Crystal & Space group & Method & Remark & Volume [Å³/atom] \\
\hline
orthorhombic CaSnS2 & Cmmm & DFT (r2SCAN) & doubtful: the cell's symmetry or starting geometry may have kept it from a lower structure & 23.9 \\